First-principles data

Compound; Space group; System; experiment; Method; Result
AgSbO2F2; No. 15; -; -; r²SCAN+U+rVV10; crystal density 6.55 g cm⁻³
NiPt2Cd; P4/mmm; -; -; r²SCAN; "crystal density 15.45 g cm⁻³; formation energy ΔEcp relative to the most competing phases 93 meV per atom; cohesive energy Ec 4.45 eV per atom; electronic density of states at the Fermi level N(EF) 0.61 per eV per atom"
Al2BN3; R3m; -; -; r²SCAN; "crystal density 3.29 g cm⁻³; formation energy ΔEcp relative to the most competing phases 327 meV per atom; cohesive energy Ec 5.84 eV per atom"
ZrMo2O6; No. 14; -; -; r²SCAN; "crystal density 6.12 g cm⁻³; formation energy ΔEcp relative to the most competing phases 22 meV per atom; cohesive energy Ec 6.41 eV per atom; electronic density of states at the Fermi level N(EF) 0.11 per eV per atom"
CuGeNbO5; No. 14; without spin polarization; -; r²SCAN; "crystal density 5.05 g cm⁻³; cohesive energy Ec 5.55 eV per atom"
RuSi2O7; I4/m; -; -; r²SCAN+rVV10; "crystal density 3.29 g cm⁻³; formation energy ΔEcp relative to the most competing phases 206 meV per atom; cohesive energy Ec 5.63 eV per atom"
MnFe3In4O12; No. 59; -; -; r²SCAN+U+rVV10; "crystal density 6.21 g cm⁻³; formation energy ΔEcp relative to the most competing phases 6 meV per atom"
Mn3GaH; No. 99; -; -; r²SCAN; "crystal density 6.97 g cm⁻³; formation energy ΔEcp relative to the most competing phases -27 meV per atom; cohesive energy Ec 3.14 eV per atom; electronic density of states at the Fermi level N(EF) 0.46 per eV per atom"
Mg5Se3; No. 123; -; -; r²SCAN+rVV10; "crystal density 3.54 g cm⁻³; formation energy ΔEcp relative to the most competing phases 351 meV per atom; cohesive energy Ec 2.90 eV per atom; electronic density of states at the Fermi level N(EF) 0.25 per eV per atom"
TiIn2C; No. 59; -; -; r²SCAN; "crystal density 6.60 g cm⁻³; cohesive energy Ec 4.75 eV per atom; electronic density of states at the Fermi level N(EF) 0.29 per eV per atom"
Pt12(BF4)(PO4)(SO4)10; No. 3; -; -; r²SCAN; "crystal density 5.87 g cm⁻³; formation energy ΔEcp relative to the most competing phases 54 meV per atom; cohesive energy Ec 4.37 eV per atom"
MgBeTe2; No. 186; -; -; r²SCAN+rVV10; "crystal density 4.74 g cm⁻³; formation energy ΔEcp relative to the most competing phases 140 meV per atom; cohesive energy Ec 3.28 eV per atom"
Ti2TaVN6; No. 12; -; -; r²SCAN; "crystal density 5.27 g cm⁻³; formation energy ΔEcp relative to the most competing phases 91 meV per atom; cohesive energy Ec 6.39 eV per atom"
Pd5Ag2Si3; No. 1; -; -; r²SCAN; "crystal density 9.27 g cm⁻³; formation energy ΔEcp relative to the most competing phases 43 meV per atom; cohesive energy Ec 4.49 eV per atom; electronic density of states at the Fermi level N(EF) 0.19 per eV per atom"
Pr2PdGeRu2O12; No. 149; -; -; r²SCAN+rVV10; "crystal density 6.11 g cm⁻³; formation energy ΔEcp relative to the most competing phases 4 meV per atom"
CdTe; No. 58; -; CdTe (F-43m): density 5.84 g/cm³, cohesive energy 94.6 kcal/mol, or 2.05 eV per atom (atomization energy per formula unit); r²SCAN+rVV10; "crystal density 5.87 g cm⁻³; cohesive energy Ec 2.38 eV per atom"